DFT results

Ra$_{3}$CaF$_{8}$ (I4/mmm) by r2SCAN meta-GGA -> ΔE(VB1–VB2) 0.00 eV
MnCo$_{2}$Al$_{3}$ (P4/mmm) by r2SCAN meta-GGA -> real part of the dielectric constant at a wavelength of 633 nm 1.3, imaginary part of the dielectric constant at a wavelength of 633 nm 16
SrCaMgBi2 (Cmc21) by r2SCAN+rVV10 -> pressure derivative of the band gap -116 meV/GPa, computed band gap volume deformation potential 3.84 eV, bulk modulus of elasticity 33.1 GPa
CaFeTeO$_{6}$ (P312) by r2SCAN+U -> J$_{s}$ 0.41 T
BaSr$_{2}$Ag$_{2}$ (P2$_{1}$/m) by r2SCAN meta-GGA -> interband imaginary permittivity ε″ at 0.5 eV 46, interband imaginary permittivity ε″ at 0.75 eV 33, interband imaginary permittivity ε″ at 1 eV 29, interband imaginary permittivity ε″ at 1.25 eV 24, interband imaginary permittivity ε″ at 1.5 eV 17, interband imaginary permittivity ε″ at 2 eV 8.6
CaPbMnBr6 (P-31c) by r2SCAN+U+rVV10 -> energy above hull (E$_{hull}$) 31 meV atom⁻¹, theoretical density 4.58 g/cm3, E$_{form}$ (SOC) -1.472 eV per atom
UCo$_{2}$ (Fd$\bar{3}$m) by r2SCAN meta-GGA -> U-projected spin moment magnitude from a calculation with spin-orbit coupling 1.18 Bohr magnetons, Co-projected spin moment magnitude from a calculation with spin-orbit coupling 0.35 Bohr magnetons, total spin moment (SOC included) 0.75 μB per formula unit
K$_{2}$GaCl$_{4}$F (P4/mmm) by r2SCAN+rVV10 -> avg. Bader charge (K) 0.87 e, avg. Bader charge (Ga) 1.86 e, avg. Bader charge (Cl) -0.70 e, avg. Bader charge (F) -0.80 e
SrCuAs (P63/mmc) by r2SCAN meta-GGA -> elastic stiffness C11 153 GPa, elastic stiffness C12 36.9 GPa, elastic stiffness C13 29.4 GPa, elastic stiffness C33 95.5 GPa, elastic stiffness C44 38.9 GPa
AuIn$_{2}$Te (R$\bar{3}$m) by r2SCAN+rVV10 -> principal EFG component V$_{zz}$ at the In site 0.94 ×10²¹ V/m², EFG asymmetry parameter η at the In site 0.00, In quadrupolar coupling constant C$_{Q}$ (absolute value) 17.5 MHz, frequency of the uppermost In NQR line 2.92 MHz, principal EFG component V$_{zz}$ at the Te site 13.7 ×10²¹ V/m², EFG asymmetry parameter η at the Te site 0.01
CaZnAl (Imm2) by r2SCAN meta-GGA -> real part of the dielectric constant at a wavelength of 633 nm -7.8, imaginary part of the dielectric constant at a wavelength of 633 nm 26
Ag$_{5}$SbSe$_{4}$ (Immm) by r2SCAN meta-GGA -> Pugh's ratio B/G 4.23, longitudinal sound velocity v$_{L}$ 3.36 km s⁻¹, v$_{t}$ 1.42 km s⁻¹, average sound velocity 1.61 km s⁻¹, θ$_{D}$ 167 K, minimum lattice thermal conductivity 0.42 W m⁻¹ K⁻¹
Ti$_{5}$As$_{3}$ (P6$_{3}$/mcm) by r2SCAN meta-GGA -> net spin moment 0.18 μB/atom
YIr2Ga2 (I4/mmm) by r2SCAN meta-GGA -> real part of the dielectric constant at a wavelength of 633 nm -1.9, imaginary part of the dielectric constant at a wavelength of 633 nm 21
VFeB (Pmma) by r2SCAN meta-GGA -> max. atomic-sphere spin moment m$_{s}$ 1.60 Bohr magnetons, min E(other magnetic orders) − min E(altermagnetic orders) -8.4 meV per magnetic atom
titanium(II) bromide (TiBr$_{2}$) (P$\bar{3}$m1) by r2SCAN+U+rVV10 -> m*$_{DOS}$ (electrons) 5.3 m_e, conduction-band effective DOS at 300 K 3.1e+20 per cm³, E(next same-spin CB) − E(lowest CB) 0.66 eV, m$_{h}$ 6.6 m_e, effective hole mass for density of states calculations 17 m_e, valence band effective density of states N$_{v}$ at 300 K 1.7e+21 per cm³
Hf$_{2}$BiP (R3m) by r2SCAN meta-GGA -> DOS at the Fermi level 0.088 per eV per atom
C$_{14}$H$_{9}$CuN$_{6}$S (P$\bar{1}$) by HSE06 hybrid DFT -> computed VBM–CBM gap 1.62 eV
CaLa$_{3}$Fe$_{4}$O$_{12}$ (Pm) by r2SCAN+U -> Ca-3d N(E$_{F}$) per eV per Ca atom 0.006, La-5d N(E$_{F}$) per eV per La atom 0.007, La-4f N(E$_{F}$) per eV per La atom 0.005, Fe-3d N(E$_{F}$) per eV per Fe atom 0.18, O-2p N(E$_{F}$) per eV per O atom 0.15
Au$_{2}$AlSn (P2$_{1}$/m) by r2SCAN meta-GGA -> volume per atom 19.4 Å³/atom
CaCrF6 (R-3) by r2SCAN+U -> energy above hull (E$_{hull}$) 0.0 meV atom⁻¹, theoretical density 2.99 g/cm3
Hf$_{4}$GaP (I422) by r2SCAN meta-GGA -> CIE 1976 lightness 74, redness (a*) 1, CIE b* 0.00, chroma C* 1
LaPd3Se4 (Pm-3n) by r2SCAN meta-GGA -> shortest Pd–Se bond length 2.50 Å, shortest La–Se bond length 3.07 Å
AgCu$_{2}$PS$_{4}$ (Pmn2$_{1}$) by r2SCAN meta-GGA -> 4d-projected electron count per Ag site in the occupied bands 9.8, occupied Ag 4d band center relative to the valence band maximum -3.74 eV, 3d-projected electron count per Cu site in the occupied bands 9.8, occupied Cu 3d band center relative to the valence band maximum -1.98 eV, 3p-projected electron count per P site in the occupied bands 2.8, 3p-projected electron count per S site in the occupied bands 4.7
NaLiHfCl$_{6}$ (P$\bar{3}$1c) by r2SCAN+rVV10 -> Li quadrupolar coupling constant C$_{Q}$ (absolute value) 0.0065 MHz, frequency of the uppermost Li NQR line 0.0032 MHz, principal EFG component V$_{zz}$ at the Hf site 0.35 ×10²¹ V/m², EFG asymmetry parameter η at the Hf site 0.00, Hf quadrupolar coupling constant C$_{Q}$ (absolute value) 28.2 MHz, frequency of the uppermost Hf NQR line 6.05 MHz
Ba$_{3}$Rh$_{3}$In (Cmcm) by r2SCAN meta-GGA -> Drude plasma frequency 2.38 eV, root-mean-square Fermi velocity 3.39 ×10⁵ m/s, resistivity–mean free path product (ρλ) 31.9 ×10⁻¹⁶ Ω m², plasma frequency along the direction where it is lowest 1.94 eV, maximum plasma frequency 2.98 eV, electrical resistivity times electron mean free path (ρ·λ) for transport along the best axis 21.5 ×10⁻¹⁶ Ω m²
RaCr(AsO4)2 (C2/m) by r2SCAN+U -> max. atomic-sphere spin moment m$_{s}$ 1.73 Bohr magnetons
SrPtGa$_{3}$ (Cmcm) by r2SCAN meta-GGA -> DOS at E$_{F}$ with SOC 0.26 per eV per atom
Bi2AsS (R-3m) by r2SCAN+rVV10 -> Bi-6s N(E$_{F}$) per eV per Bi atom 0.009, Bi-6p N(E$_{F}$) per eV per Bi atom 0.70, As-4s N(E$_{F}$) per eV per As atom 0.077, As-4p N(E$_{F}$) per eV per As atom 0.098, S-3p N(E$_{F}$) per eV per S atom 0.14
Sr$_{2}$BiRuO$_{6}$ (C2/m) by r2SCAN meta-GGA -> electron effective mass at 16° from the normal to the bc plane 0.55 m_e, b-axis electron effective mass 0.87 m_e, effective electron mass at 16° to the c direction 0.88 m_e
CaAg$_{5}$In$_{2}$ (Immm) by r2SCAN meta-GGA -> Bader volume averaged over Ca sites 15.6 Å^3, Bader volume averaged over Ag sites 22.2 Å^3, Bader volume averaged over In sites 23.7 Å^3
Zr5P2Te4 (R-3m) by r2SCAN+rVV10 -> E$_{form}$ -1.28 eV per atom